Formula; Symmetry; Case; Functional; Remark; Result
cubic CdRuY4; F-43m; r2SCAN-optimized geometry; r2SCAN + spin-orbit coupling; -; "ballistic conductance per area (across the (001) plane) 0.115 ×10¹⁵ S/m²; ballistic conductance per area (across the (110) plane) 0.116 ×10¹⁵ S/m²; ballistic conductance per area (across the (111) plane) 0.116 ×10¹⁵ S/m²"
orthorhombic InSr; Fdd2; relaxed using the r2SCAN functional, c the shortest axis and b the longest; r2SCAN + spin-orbit coupling; its Fermi surface is small, so slight doping could change this greatly; "ballistic conductance per area (across the (001) plane) 0.0354 ×10¹⁵ S/m²; ballistic conductance per area (across the (100) plane) 0.0628 ×10¹⁵ S/m²; ballistic conductance per area (across the (010) plane) 0.0431 ×10¹⁵ S/m²; ballistic conductance per area (across the (110) plane) 0.0608 ×10¹⁵ S/m²; ballistic conductance per area (across the (101) plane) 0.0504 ×10¹⁵ S/m²; ballistic conductance per area (across the (011) plane) 0.0366 ×10¹⁵ S/m²"
orthorhombic In4Rh2Zr5; Pbam; relaxed using the r2SCAN functional, c the shortest axis and b the longest; DFT-HSE06; -; "ballistic conductance per area (across the (001) plane) 0.361 ×10¹⁵ S/m²; ballistic conductance per area (across the (100) plane) 0.109 ×10¹⁵ S/m²; ballistic conductance per area (across the (010) plane) 0.0696 ×10¹⁵ S/m²; ballistic conductance per area (across the (110) plane) 0.104 ×10¹⁵ S/m²; ballistic conductance per area (across the (101) plane) 0.333 ×10¹⁵ S/m²; ballistic conductance per area (across the (011) plane) 0.355 ×10¹⁵ S/m²"
orthorhombic nickel monosilicide; Pmmn; a < b setting; TASK; not checked against measurements; "ballistic conductance per area (across the (001) plane) 0.579 ×10¹⁵ S/m²; ballistic conductance per area (across the (100) plane) 0.496 ×10¹⁵ S/m²; ballistic conductance per area (across the (010) plane) 0.475 ×10¹⁵ S/m²; ballistic conductance per area (across the (110) plane) 0.492 ×10¹⁵ S/m²; ballistic conductance per area (across the (101) plane) 0.557 ×10¹⁵ S/m²; ballistic conductance per area (across the (011) plane) 0.533 ×10¹⁵ S/m²"
orthorhombic LaPd; Cmcm; -; r2SCAN + spin-orbit coupling; not checked against measurements; "ballistic conductance per area (across the (001) plane) 0.716 ×10¹⁵ S/m²; ballistic conductance per area (across the (100) plane) 0.547 ×10¹⁵ S/m²; ballistic conductance per area (across the (010) plane) 0.497 ×10¹⁵ S/m²; ballistic conductance per area (across the (110) plane) 0.559 ×10¹⁵ S/m²; ballistic conductance per area (across the (101) plane) 0.669 ×10¹⁵ S/m²; ballistic conductance per area (across the (011) plane) 0.682 ×10¹⁵ S/m²"
YAl2Si2; P-3m1; r2SCAN structure; LAK; -; "ballistic conductance per area (across the (0001) plane) 0.143 ×10¹⁵ S/m²; ballistic conductance per area (across the (10-10) plane) 0.520 ×10¹⁵ S/m²; ballistic conductance per area (across the (11-20) plane) 0.525 ×10¹⁵ S/m²; ballistic conductance per area (across the (10-11) plane) 0.461 ×10¹⁵ S/m²"
orthorhombic tantalum monoboride; Cmcm; relaxed using the r2SCAN functional, c the shortest axis and b the longest; r2SCAN + spin-orbit coupling; -; "ballistic conductance per area (across the (001) plane) 0.485 ×10¹⁵ S/m²; ballistic conductance per area (across the (100) plane) 0.383 ×10¹⁵ S/m²; ballistic conductance per area (across the (010) plane) 0.478 ×10¹⁵ S/m²; ballistic conductance per area (across the (110) plane) 0.399 ×10¹⁵ S/m²; ballistic conductance per area (across the (101) plane) 0.426 ×10¹⁵ S/m²; ballistic conductance per area (across the (011) plane) 0.487 ×10¹⁵ S/m²"
orthorhombic CsHg2; Imma; structure optimized with r2SCAN, axes chosen so that c > b > a; LAK; -; ballistic conductance per area (across the (111) plane) 0.282 ×10¹⁵ S/m²
tetragonal In4Sr; I4/mmm; r2SCAN-optimized geometry; LAK; -; "ballistic conductance per area (across the (001) plane) 0.147 ×10¹⁵ S/m²; ballistic conductance per area (across the (100) plane) 0.321 ×10¹⁵ S/m²; ballistic conductance per area (across the (110) plane) 0.306 ×10¹⁵ S/m²; ballistic conductance per area (across the (101) plane) 0.301 ×10¹⁵ S/m²; ballistic conductance per area (across the (111) plane) 0.296 ×10¹⁵ S/m²"
tetragonal H2Li2Pd; I4/mmm; r2SCAN-optimized geometry; r2SCAN + spin-orbit coupling; -; "ballistic conductance per area (across the (001) plane) 0.0565 ×10¹⁵ S/m²; ballistic conductance per area (across the (100) plane) 0.253 ×10¹⁵ S/m²; ballistic conductance per area (across the (110) plane) 0.252 ×10¹⁵ S/m²; ballistic conductance per area (across the (101) plane) 0.243 ×10¹⁵ S/m²; ballistic conductance per area (across the (111) plane) 0.248 ×10¹⁵ S/m²"
rock-salt ScBi; Fm-3m; r2SCAN structure; DFT-PBEsol; without dispersion, so weakly bound layers or chains may lie too far apart; "ballistic conductance per area (across the (001) plane) 0.172 ×10¹⁵ S/m²; ballistic conductance per area (across the (110) plane) 0.178 ×10¹⁵ S/m²; ballistic conductance per area (across the (111) plane) 0.182 ×10¹⁵ S/m²"
orthorhombic Ge5Ru3Y2; Ibam; relaxed using the r2SCAN functional, c the shortest axis and b the longest; DFT-HSE06; this method found a gap on its coarse mesh, which may be false; ballistic conductance per area (across the (111) plane) 0.110 ×10¹⁵ S/m²
tetragonal Au2Si2Y; I4/mmm; -; LAK; not checked against measurements; "ballistic conductance per area (across the (001) plane) 0.421 ×10¹⁵ S/m²; ballistic conductance per area (across the (100) plane) 0.414 ×10¹⁵ S/m²; ballistic conductance per area (across the (110) plane) 0.406 ×10¹⁵ S/m²; ballistic conductance per area (across the (101) plane) 0.424 ×10¹⁵ S/m²; ballistic conductance per area (across the (111) plane) 0.412 ×10¹⁵ S/m²; ballistic conductance per area (mean over all planes) 0.425 ×10¹⁵ S/m²"
L10 PtZn; -; -; RPBE; not checked against measurements; "ballistic conductance per area (across the (001) plane) 0.829 ×10¹⁵ S/m²; ballistic conductance per area (across the (100) plane) 0.644 ×10¹⁵ S/m²; ballistic conductance per area (across the (110) plane) 0.590 ×10¹⁵ S/m²; ballistic conductance per area (across the (101) plane) 0.695 ×10¹⁵ S/m²; ballistic conductance per area (across the (111) plane) 0.655 ×10¹⁵ S/m²; ballistic conductance per area (mean over all planes) 0.681 ×10¹⁵ S/m²"
orthorhombic Ba3Li4Sb4; Immm; structure optimized with r2SCAN, axes chosen so that c > b > a; DFT-PBEsol; "without dispersion, so weakly bound layers or chains may lie too far apart; it has a gap, or nearly one, in some functional, so may be no metal"; ballistic conductance per area (across the (111) plane) 0.0639 ×10¹⁵ S/m²
hexagonal AlPd2Y; P63/mmc; r2SCAN-optimized geometry; DFT-PBEsol; -; "ballistic conductance per area (across the (0001) plane) 0.504 ×10¹⁵ S/m²; ballistic conductance per area (across the (10-10) plane) 0.690 ×10¹⁵ S/m²; ballistic conductance per area (across the (11-20) plane) 0.668 ×10¹⁵ S/m²; ballistic conductance per area (across the (10-11) plane) 0.674 ×10¹⁵ S/m²"